Task: estimate the r²SCAN+rVV10 result for orthorhombic SnAgLiBr4 (Imma).
Answer: formation energy -0.93 eV/atom

Q: What does r²SCAN give for orthorhombic Cu2Pd3B (Cmmm)?
A: The formation energy is -0.11 eV/atom.

Q: What does r²SCAN+rVV10 give for triclinic C2H8Ag2ClN5O3S2 (P-1)?
A: The formation energy is -0.36 eV/atom.

Task: estimate the r²SCAN result for RbBi(SO4)2 (R-3).
Answer: formation energy -1.66 eV/atom

Q: What does r²SCAN+U+rVV10 give for monoclinic MnZrF6·5H2O (C2)?
A: The formation energy is -1.99 eV/atom.

Task: estimate the r²SCAN result for Hf2ZrAlN (Cmcm).
Answer: formation energy -1.06 eV/atom

Q: What does r²SCAN+rVV10 give for monoclinic BiPb2LiSe4 (P2/m)?
A: The formation energy is -0.72 eV/atom.

Q: What does r²SCAN give for tetragonal AlGa3Ti12 (P4/mmm)?
A: The formation energy is -0.32 eV/atom.

Task: estimate the r²SCAN result for triclinic TaTeO5 (P1).
Answer: formation energy -1.98 eV/atom

Task: estimate the r²SCAN result for tetragonal CoYBN (P4/nmm).
Answer: formation energy -1.15 eV/atom

Q: What does r²SCAN give for rhombohedral Ni2S3 (R-3c)?
A: The formation energy is -0.37 eV/atom.

Q: What does r²SCAN+rVV10 give for monoclinic AcCe2K3Se6 (C2/m)?
A: The formation energy is -2.05 eV/atom.

Q: What does r²SCAN give for orthorhombic Zr13Hf3 (Amm2)?
A: The formation energy is 0.01 eV/atom.

Q: What does r²SCAN give for orthorhombic Pd2RhV (Pmmn)?
A: The formation energy is -0.27 eV/atom.

Task: estimate the r²SCAN+U result for FeAu2ScO6 (C2/c).
Answer: formation energy -1.41 eV/atom

Task: estimate the r²SCAN result for orthorhombic AgY2Ge3 (Fmmm).
Answer: formation energy -0.62 eV/atom

Q: What does r²SCAN give for hexagonal ZnPtNb (P6_3/mmc)?
A: The formation energy is -0.59 eV/atom.

Q: What does r²SCAN+rVV10 give for InSnBr3 (R-3)?
A: The formation energy is -0.76 eV/atom.

Task: estimate the r²SCAN+rVV10 result for monoclinic C15H7BBr4F2N2 (C2/c).
Answer: formation energy -0.21 eV/atom

Task: estimate the r²SCAN result for rhombohedral SrBa2B6O12 (R-3c).
Answer: formation energy -2.91 eV/atom

Q: What does r²SCAN give for cubic PbHgCa2 (Fm-3m)?
A: The formation energy is -0.71 eV/atom.

Task: estimate the r²SCAN result for rhombohedral Co3NiAs3S5 (R3).
Answer: formation energy -0.42 eV/atom

Task: estimate the r²SCAN result for Hg3CrO4S2 (P21/c).
Answer: formation energy -0.96 eV/atom

Q: What does r²SCAN give for tetragonal Mn3Ta5 (P4/mmm)?
A: The formation energy is -0.09 eV/atom.

Q: What does r²SCAN+U+rVV10 give for Cs3Ag2MnBr9 (P-3m1)?
A: The formation energy is -1.27 eV/atom.

Task: estimate the r²SCAN+rVV10 result for Na2Cd3Cl8 (C2/m).
Answer: formation energy -1.64 eV/atom

Task: estimate the r²SCAN result for monoclinic ZnLi4SeO6 (C2).
Answer: formation energy -1.69 eV/atom

Task: estimate the r²SCAN result for monoclinic ZnPdCa2 (P2_1/m).
Answer: formation energy -0.52 eV/atom

Q: What does r²SCAN+rVV10 give for monoclinic BiP (C2/m)?
A: The formation energy is 0.08 eV/atom.

Q: What does r²SCAN give for orthorhombic AgCuSr4N2 (Amm2)?
A: The formation energy is -0.44 eV/atom.

Q: What does r²SCAN give for tetragonal RhMnCaP2 (I-4m2)?
A: The formation energy is -0.97 eV/atom.

Task: estimate the r²SCAN+rVV10 result for monoclinic Hf5Te8 (C2/m).
Answer: formation energy -0.94 eV/atom